Calculated properties

According to the study of adsorption in HSE06+D4 (starting from r²SCAN+rVV10's structures), the (100) LiNiVO4 surface [P4122, tetragonal] (slab: large) has an adsorption energy of N2 by HSE06+D4 of -0.25 eV.